formula & symmetry & case & method & remark & result \\
\hline
InAlAsSb (11-20) surface & R3m, no. 160 & slab thickness = 8.7 Å & DFT-PBEsol & - & mean distance to the nearest neighbour 2.544 Å; distance between the film's outermost nuclei 7.187 Å; shortest distance between two atoms 2.430 Å \\
Hg2AsI (11-20) surface & R3m, no. 160 & slab thickness = 8.9 Å & DFT (LDA) & - & mean distance to the nearest neighbour 2.567 Å; distance between the film's outermost nuclei 7.349 Å; shortest distance between two atoms 2.460 Å \\
Zr2Ti3N5 & C2/m & (001) surface, 4.9 Å film & DFT-PBEsol & - & mean distance to the nearest neighbour 2.043 Å; distance between the film's outermost nuclei 3.823 Å; shortest distance between two atoms 1.993 Å \\
ReRu & R-3m & (10-10) surface, 5.5 Å film & DFT-PBEsol & - & mean distance to the nearest neighbour 2.587 Å; distance between the film's outermost nuclei 4.439 Å; shortest distance between two atoms 2.574 Å \\
W2HfMoS4Se4 & Pm, no. 6 & 2D slab, 2 monolayers & PBE+D3(BJ) & - & mean distance to the nearest neighbour 2.467 Å; height between the outermost atoms 9.587 Å; mean spacing of the layers 6.128 Å \\
HfZrS4 & P2/m, no. 10 & 2D slab, 3 monolayers & PBE+D3(BJ) & - & mean distance to the nearest neighbour 2.541 Å; height between the outermost atoms 14.42 Å; mean spacing of the layers 5.751 Å \\
galena (PbS) & - & (001) facet, slab thickness = 9.0 Å & DFT-PBE & - & mean distance to the nearest neighbour 2.897 Å; distance between the film's outermost nuclei 5.828 Å; shortest distance between two atoms 2.880 Å \\
BaSnF4 & P4/nmm & sheet, 2 layers & PBE+D3(BJ) & - & mean distance to the nearest neighbour 2.347 Å; height between the outermost atoms 19.22 Å; mean spacing of the layers 10.93 Å \\
MgO & - & (110)-oriented film, approximately 7 Å thick, with Zn on the outermost Mg sites & DFT-PBEsol & - & mean distance to the nearest neighbour 2.054 Å; height between the outermost atoms 5.858 Å; distance from a replaced site to the nearest atom of the rest of the film 2.060 Å \\
Pt2STe & R3m, no. 160 & 2D slab, 1-layer & PBE+D3(BJ) & - & mean distance to the nearest neighbour 2.465 Å; height between the outermost atoms 3.905 Å; lattice constant a 3.758 Å \\
Co2FeAl & Fm-3m & (110) surface, 4.0 Å film & DFT-PBEsol & - & mean distance to the nearest neighbour 2.341 Å; distance between the film's outermost nuclei 2.330 Å; shortest distance between two atoms 2.300 Å \\
CoNi2Cu2 (110) surface & I4/mmm, no. 139 & slab thickness = 5.3 Å & DFT-PBEsol & - & mean distance to the nearest neighbour 2.424 Å; distance between the film's outermost nuclei 3.522 Å; shortest distance between two atoms 2.383 Å \\
PtSeTe (11-20) surface & P3m1, no. 156 & slab thickness = 7.8 Å & DFT-PBEsol & - & mean distance to the nearest neighbour 2.509 Å; distance between the film's outermost nuclei 5.998 Å; shortest distance between two atoms 2.420 Å \\
Nb2S5 (010) surface & Pmmn, no. 59 & slab thickness = 7.5 Å & DFT (LDA) & - & mean distance to the nearest neighbour 2.263 Å; distance between the film's outermost nuclei 5.742 Å; shortest distance between two atoms 2.185 Å \\
FeNiB2 & Pmn21 & (010) surface, 10.4 Å film & DFT-PBE & doubtful & mean distance to the nearest neighbour 1.946 Å; distance between the film's outermost nuclei 9.264 Å; shortest distance between two atoms 1.800 Å \\
B2 WMo (110) surface & - & slab thickness = 13.3 Å & DFT-PBEsol & - & mean distance to the nearest neighbour 2.671 Å; distance between the film's outermost nuclei 11.00 Å; shortest distance between two atoms 2.633 Å \\
C & Fmmm, no. 69 & 2D slab, 2 monolayers & rVV10 & - & mean distance to the nearest neighbour 1.426 Å; height between the outermost atoms 3.458 Å; mean spacing of the layers 3.458 Å \\
Sc2CS (11-20) surface & P3m1, no. 156 & slab thickness = 5.6 Å & DFT-PBEsol & - & mean distance to the nearest neighbour 2.147 Å; distance between the film's outermost nuclei 4.306 Å; shortest distance between two atoms 1.971 Å \\
Sc3AlN4 & R-3m & (11-20) surface, 7.8 Å film & DFT-PBE & - & mean distance to the nearest neighbour 2.079 Å; distance between the film's outermost nuclei 6.243 Å; shortest distance between two atoms 1.943 Å \\
BaAg2SnS4 (001) surface & I222, no. 23 & slab thickness = 4.2 Å & DFT-PBE & - & mean distance to the nearest neighbour 2.522 Å; distance between the film's outermost nuclei 2.904 Å; shortest distance between two atoms 2.411 Å \\
PtNiGeSi (010) surface & Pmc21, no. 26 & slab thickness = 12.0 Å & DFT-PBE & - & mean distance to the nearest neighbour 2.364 Å; distance between the film's outermost nuclei 10.50 Å; shortest distance between two atoms 2.329 Å \\
Co2GeSi & P21 & (100) surface, 9.1 Å film & DFT-PBE & - & mean distance to the nearest neighbour 2.340 Å; distance between the film's outermost nuclei 7.803 Å; shortest distance between two atoms 2.289 Å \\
AlN & F-43m & (110) surface, 7.7 Å film & DFT-PBEsol & - & mean distance to the nearest neighbour 1.848 Å; distance between the film's outermost nuclei 6.198 Å; shortest distance between two atoms 1.793 Å \\
ZnSn3O4 & I4mm & sheet, 2 layers & r2SCAN+D3(BJ) & - & mean distance to the nearest neighbour 2.072 Å; height between the outermost atoms 6.962 Å; mean spacing of the layers 4.647 Å \\
cubic ScN (110) surface & - & slab thickness = 9.5 Å & DFT-PBEsol & - & mean distance to the nearest neighbour 2.108 Å; distance between the film's outermost nuclei 7.667 Å; shortest distance between two atoms 2.084 Å \\
hexagonal TaB2 (11-20) surface & - & slab thickness = 7.7 Å & DFT-PBEsol & - & mean distance to the nearest neighbour 1.976 Å; distance between the film's outermost nuclei 6.196 Å; shortest distance between two atoms 1.745 Å \\
In4AlP2As3 & I-4m2 & (100) surface, 4.2 Å film & DFT-PBEsol & - & mean distance to the nearest neighbour 2.484 Å; distance between the film's outermost nuclei 3.136 Å; shortest distance between two atoms 2.399 Å \\
LiFeI4 & C2/m, no. 12 & 2D slab, 1-layer & rev-vdW-DF2 & - & mean distance to the nearest neighbour 2.773 Å; height between the outermost atoms 3.273 Å; lattice constant a 3.964 Å; lattice constant b 7.002 Å \\
zinc blende InBi (110) surface & - & slab thickness = 9.5 Å & DFT-PBEsol & - & mean distance to the nearest neighbour 2.894 Å; distance between the film's outermost nuclei 7.804 Å; shortest distance between two atoms 2.885 Å \\
Cd2SeTe & Pmn21 & (100) surface, 8.9 Å film & DFT-r2SCAN & - & mean distance to the nearest neighbour 2.659 Å; distance between the film's outermost nuclei 7.480 Å; shortest distance between two atoms 2.584 Å \\
β-brass (CuZn) & Pm-3m, no. 221 & (110) facet, slab thickness = 6.3 Å & DFT-PBE & - & mean distance to the nearest neighbour 2.551 Å; distance between the film's outermost nuclei 4.384 Å; shortest distance between two atoms 2.530 Å \\
InGa2Al3Sb6 & C2 & (100) surface, 13.3 Å film & DFT-PBE & - & mean distance to the nearest neighbour 2.698 Å; distance between the film's outermost nuclei 11.99 Å; shortest distance between two atoms 2.669 Å \\